Calculated properties

An O atom (bonded to 2 W at 2.19 to 2.20 Å and 2 Hf at 2.23 to 2.25 Å; 2.6 Å from the defect's centre; 1.6 Å into the orthorhombic Hf0.5Zr0.5O2 from the electrode's outer plane that the polarization points away from) at an O vacancy (1.4 Å outside the electrode's outer plane that the polarization points away from) in a stack of W(001)/orthorhombic Hf0.5Zr0.5O2/W(001) stack with 6.0 extra O atoms per nm² was studied in r²SCAN (remark: one small model of the interface; the stack has a lower, rebuilt form; atoms move off their sites; the defect has rebonded away from its first site), where its O Bader charge (ground state) equals -1.30 e and its number of electrons gained by the core-ionized atom in bands within ~1 eV of E_F equals -0.02. Within r²SCAN, an O atom (bonded to 2 Ga and 1 Zn; 4.00 Å from the defect) at interstitial H (charge -1; as H on metal; nearest metals Zn at 1.6 Å, Zn at 1.7 Å, Ga at 3.0 Å, Ga at 3.1 Å and Zn at 3.6 Å) in amorphous In-Ga-Zn oxide (In:Ga:Zn = 1:1:4) (remark: such values missed their lab check; a learned potential made the glass; usually not the lowest form at this charge) is found to have a ¹⁷O QCC (C_Q) of 5.60 MHz and a quadrupolar asymmetry of 0.03.